Calculated properties

Within PBE0-D3(BJ)//ωB97X-D3(BJ), the gas-phase dissociation Si(OMe)(OEt) → Si(OEt) + OCH3 (remark: not checked against measurements) is found to have a bond dissociation energy (BDE) at 0 K of 4.51 eV.
Within CCSD(T)//ωB97X-D3(BJ), the ionizing collision of an electron with a free CH3CF3 molecule producing CF3CH2 + H⁺ + 2e (parent molecule: 1,1,1-trifluoroethane) is found to have a thermodynamic threshold (T = 0 K) of 18.10 eV.
Zr-O bond breaking by HF(aq) in ZrO2 modeled as a Zr(OH)2F-OZr(OH)3 cluster (3 further explicit waters, etchant at 1 mol/L, a path on which the metal first binds the new group) was studied in LC-ωPBE-D3(BJ)/SMD//B3LYP-D4 (remark: this method missed its lab check; includes the metal's uptake of water; the metal may hold too few waters; forms with a further bridge, which can be much lower, were left out), where its Gibbs free energy of the reactant complex relative to the separated reactants at 25 °C equals -70.2 kJ/mol, its ΔG‡(TS1) vs. separated reactants (Zr–F formation + H transfer, 25 °C) equals -34.1 kJ/mol, its Gibbs energy with respect to the infinitely separated reactants of the intermediate with the bond intact and a new group other than water coordinated to the metal at 25 °C equals -90.5 kJ/mol, its ΔG of TS2 vs. separated reactants (Zr–O cleavage, 25 °C) equals -80.5 kJ/mol and its free energy of the product complex with respect to the isolated reactants at 25 °C equals -96.8 kJ/mol.
Within RPBE//rev-vdW-DF2, the F-precovered (12.1 atoms/nm²) Si termination of tetragonal MoSi2(112) with one Mo adatom added (1.24 nm² cell) (remark: the same calculation in rev-vdW-DF2 missed its lab check on clean surfaces; the surface itself rearranges; an adsorbed atom has sunk below the surface; may include a further rebuilding of the surface) is found to have a formation energy relative to Mo(s) of 1.09 eV and a ΔE_ads relative to the clean surface (positive = weaker adsorption) of 0.61 eV.
Within DFT-r2SCAN, an O atom (bonded to 3 In and 1 Zn; 3.29 Å from the defect) at an O vacancy (charge +2; the missing O was bonded to 4 In; nearest metals In at 2.1 Å, In at 2.2 Å, In at 2.3 Å, In at 2.3 Å and In at 3.4 Å) in amorphous ternary oxide containing indium and zinc in a mole ratio of 5 to 1 (remark: not checked against measurements; a learned potential made the glass; includes a lasting rearrangement of the glass; without the cell's charged background, about 0.2 eV higher per unit of positive charge; with the core hole its sign may differ) is found to have an initial-state contribution to the O 1s binding energy shift from the average over O atoms in the defect-free film of 0.00 eV and an initial-state ΔBE(O 1s) vs. the same atom without the defect of -0.31 eV.
An N atom (bonded to 2 C and Hf, and to Ti of the surface; N-C 1.46 Å, N-Hf 2.10 Å, N-surface Ti 2.39 Å) of intact adsorbed Hf(NMe2)4 on clean TiN(100) surface (coverage 0.86 per nm²) was studied in r2SCAN on r2SCAN+rVV10 geometries, where its Q_Bader of N (ground state) equals -1.30 e.
Se on C's site in C (Fd-3m) (charge +2, no free-carrier scattering, 1e20 defects/cm³) was studied in PBEsol (partly with r2SCAN force constants) + T-matrix and Boltzmann transport (remark: the same calculation in r2SCAN missed its lab check on dopants that give free carriers; from a small supercell, whose images affect the defect strongly), where its average phonon-defect relaxation rate 1/τ at 4 THz, force-constant change only equals 0.069 ns⁻¹, its average phonon-defect relaxation rate 1/τ at 6 THz, force-constant change only equals 0.38 ns⁻¹, its average phonon-defect relaxation rate 1/τ at 8 THz, force-constant change only equals 1.3 ns⁻¹, its average phonon-defect relaxation rate 1/τ at 12 THz, force-constant change only equals 9.4 ns⁻¹, its average phonon-defect relaxation rate 1/τ at 16 THz, force-constant change only equals 67 ns⁻¹ and its average phonon-defect relaxation rate 1/τ at 24 THz, force-constant change only equals 54 ns⁻¹.
the gas-phase insertion reaction of SiHCl with SiH(CH3)3 giving CH3Si(CH3)2SiH2Cl was studied in ωB97X-D3(BJ), where its distance between the Si and H atoms of the reacting bond in the first reactant equals 1.49 Å, its Si–H Mayer bond order in the first reactant (reacting bond) equals 0.94 and its Hirshfeld charge of Si in the first reactant equals 0.36 e.
One H2 molecule in a-SiCN:H with 39 at.% H (modeled as Si36N22C28H54) (at one cell's lowest site, centred 2.2 Å from the nearest atom of the undisturbed glass, closest contact H to H 2.17 Å, at rest) was studied in r2SCAN+rVV10 (remark: the glass is a bond-switching model), where its harmonic vibrational frequency of the guest's highest mode with the glass atoms frozen equals 4320 cm-1, its 2nd highest guest harmonic frequency in the frozen-host approximation equals 370 cm-1, its harmonic vibrational frequency of the guest's 3rd highest mode with the glass atoms frozen equals 260 cm-1, its 4th highest harmonic vibrational wavenumber of the guest in the rigid glass equals 220 cm-1, its 5th highest harmonic vibrational wavenumber of the guest in the rigid glass equals 180 cm-1 and its 6th highest harmonic vibrational wavenumber of the guest in the rigid glass equals 120 cm-1.
Within r2SCAN+rVV10//rev-vdW-DF2, MoO2Cl2 adsorbed on Mo(321) precovered with 10.8 O per nm² (1.11 nm² cell) (remark: the same calculation in rev-vdW-DF2 missed its lab check on clean surfaces; the layer rearranges into a higher form than its reference, and a lower one may exist; an adsorbed state may be short-lived; it may split as it lands) is found to have a ΔE_ads relative to the clean surface (positive = weaker adsorption) of 3.73 eV.
Within one-shot HSE06 on r2SCAN+rVV10 orbitals and geometries, an unsupported 12-cation-layer HfO2 (011) slab cleaved from the monoclinic P21/c phase (bare) (remark: not checked against measurements) is found to have a surface formation energy (mean of both faces) of 1.61 J/m2 and an energy with respect to the bulk monoclinic (P21/c) phase of 312.7 meV per cation.
The reaction Si2H6(g) → Si2H5* + H* (dissociative adsorption) at the two atoms of one dimer (bare Si and bare Si) on otherwise Br-covered Si(001)-2×1 (2.36 nm² cell) was studied in HSE06-D3(BJ)//r2SCAN+rVV10 with a ωB97M-V cluster correction (remark: r2SCAN+rVV10 missed its lab check on barriers), where its surface reaction barrier from the adsorbed reactant, E_act equals 0.29 eV, its saddle-point energy relative to the separated reactants equals -0.44 eV, its energy barrier of the reverse step equals 2.07 eV and its overall activation energy, largest rise from any state to a later one equals 0.29 eV.